Computed values

Calculations on cubic Y₂O₃ with HSE06 yield a net magnetic moment μ of 0.00 Bohr magnetons per atom.